DFT results

With DFT-HSE06, we obtain for HfSnO4 [P-4m2, no. 115] a theoretical smallest direct gap of 3.657 eV.